Calculated properties

(0001)-oriented β-Si₃N₄ covered by OH and NH species at respective areal densities of 6.0 and 6.0 per nm², etch step (*N)SiF3 + HF(g) → *NH + SiF4(g) (HF breaking the last Si-N back bond, with a neighbouring group of the surface as the proton's relay; once the site has reacted with 2 HF), 1.50 nm² cell by r2SCAN+rVV10 (remark: the surface is metastable, as it has a lower form) => equilibrium length of the product's new O-H bond 0.96 Å, equilibrium length of the product's new N-H bond 1.01 Å